Simulation summary

Q: What does r2SCAN+rVV10 give for the point defect F_O (site 1 of 2) in In1 Mn2 O6 Ta1 (R3, rhombohedral) (site fraction 1/24) (remark: doubtful)?
A: The net spin magnetic moment per cell is 0.407 μ_B and the largest single-site spin moment (m_max) is 4.317 μ_B.

Q: What does PET-OMat-S (machine-learned potential) give for the point defect Ir_Ru in Al1 Nb1 Ni1 Ru1 (I4̄m2, tetragonal) (site fraction 1/8)?
A: The substitutional energy is -0.50 eV.